Formula	Symmetry	Case	Theory	Remark	Result
ScPt₂In	-	(110) film, about 7 Å thick	v2-sregTM	-	workfunction 4.32 eV
Ti₄PdS₈	C2/m	P-on-S substitution (site 1 of 3), 1 in 16	GGA-PBEsol	-	substitution energy E_sub 1.41 eV
Ti₃Ir₂Pd	P4/mmm	-	DFT-LDA	-	mean density of states in a window of roughly ±0.2 eV centred on E_F 1.147 states/eV per atom
Mg15Sb	P-6m2	neutral Ar interstitial, 48-atom cell, Sb-rich	r²SCAN	-	formation energy 4.63 eV
MgAuBiTe₃	P2₁/m	-	HSE	-	mean density of states in a window of roughly ±0.4 eV centred on E_F 0.231 states/eV per atom
CoNi	P-6m2	-	GGA-PBEsol	-	volume 10.4 A^3/atom
LiLa₂FeO₆	R3̄	Ir-on-Fe substitution, 1 in 4	vdW-DF-cx	not the ground state; doubtful: it includes the strain energy of another functional's geometry	substitution energy E_sub 2.21 eV
Ta2W3S5Se5	Cm	neutral S-on-Se antisite (site 1 of 5), 30-atom cell	r2SCAN+D3(BJ)-ATM	-	mean density of states in a window of roughly ±0.4 eV centred on E_F 0.223 states/eV per atom
Ag₂AsSe₃	Imm2	-	PET-MAD-S 1.6 (machine-learned potential)	without LO-TO splitting	top zone-centre optical mode 254 cm-1
ditantalum silicide	I4/mcm	Co-on-Ta substitution, 1 in 16	r²SCAN	-	mean density of states in a window of roughly ±0.4 eV centred on E_F 0.557 states/eV per atom
Zr₄MoIr₃	I4/mmm	neutral vacancy on the Zr sublattice, 32-atom cell	GGA-PBEsol	-	mean density of states in a window of roughly ±0.4 eV centred on E_F 0.487 states/eV per atom
LaTaGe(100)	P4/nmm	8.1 Å film	r²SCAN	-	mean density of states in a window of roughly ±0.2 eV centred on E_F 0.719 states/eV per atom
Bi4SO3Te2	C222	-	SevenNet-l3i5 (machine-learned potential)	-	heat of formation -0.65 eV atom⁻¹
Pd12Au3Sb	P4/mmm	neutral Au-on-Pd antisite (site 5 of 5), 32-atom cell, from the pure elements	GAM	doubtful: it includes the strain energy of another functional's geometry	formation energy 0.49 eV
molybdenum disilicide	Pnma	Al-on-Si substitution (10-fold site), 1 in 16	optB86b-vdW	doubtful: it includes the strain energy of another functional's geometry	substitution energy E_sub 0.44 eV
barium monosilicide	Pnma	-	r2SCAN-L	-	mean density of states in a window of roughly ±0.4 eV centred on E_F 0.404 states/eV per atom